DFT results

Within GGA-PBEsol, ordered Ba0.5Sr0.5AuSi2P3 in Pm, monoclinic is found to have a vL (polycrystal) of 3.813 km/s, an aggregate shear-wave velocity VS of 2.088 km/s and a Debye temperature from elastic wave velocities of 247.6 K.

Within GGA-PBEsol, SrCa5P3At3 in Cm, monoclinic is found to have a vL (polycrystal) of 3.722 km/s, an aggregate shear-wave velocity VS of 2.163 km/s and a Debye temperature from elastic wave velocities of 228.6 K.

ZrAl7 in Fm-3m, cubic was studied in GGA-PBEsol, where its vL (polycrystal) equals 6.455 km/s, its aggregate shear-wave velocity VS equals 3.364 km/s and its Debye temperature from elastic wave velocities equals 437.0 K.

Within PET-MAD-S 1.6 (machine-learned potential), FrRbTiCl6 in F-43m, cubic is found to have a vL (polycrystal) of 2.837 km/s, an aggregate shear-wave velocity VS of 1.563 km/s and a Debye temperature from elastic wave velocities of 168.0 K.